Computed values

LC-ωPBE-D3(BJ)/SMD//B3LYP-D4 gives the aqueous cleavage of the B-O bond of B(OH)2-OSi(OH)3 (a cluster model of borosilicate glass) by HF2⁻ (3 further explicit waters, etchant at 1 mol/L, associative path) (remark: this method missed its lab check) a relative Gibbs energy of the post-reaction complex (25 °C, separated reactants as zero) of 18.6 kJ/mol.

DLPNO-CCSD(T)/CBS//B3LYP-D4 plus ωB97M-V/SMD solvation gives the aqueous GeH(SiH3)(OH)-SiH3 + OH⁻ reaction (Ge–Si cleavage, SiGe cluster model) (3 extra explicit H2O, [etchant] = 1 M, associative pathway) (remark: this method missed its lab check) a relative Gibbs energy of the post-reaction complex (25 °C, separated reactants as zero) of -3.9 kJ/mol.